Calculated properties

TiN(100) with 2 O substituted for each N at 8.4 per nm², from the bare surface, recoil ejection of TiO from the surface, kick along the outward normal to the group TiO as a whole with ligands that it shared with its neighbours, which has 3 Ti-O and 1 O-Ti bonds to the surface and whose Ti lies 0.61 Å below the highest atom, 0.71 nm² cell at 0 K / r2SCAN molecular dynamics (remark: not checked against measurements) / estimated outward translational kinetic energy of emitted TiO far from the surface, given a recoil of 13.89 eV: 0.31 eV / estimated outward translational kinetic energy of emitted TiO far from the surface, given a recoil of 15.78 eV: 2.53 eV / estimated outward translational kinetic energy of emitted TiO far from the surface, given a recoil of 18.9 eV: 6.05 eV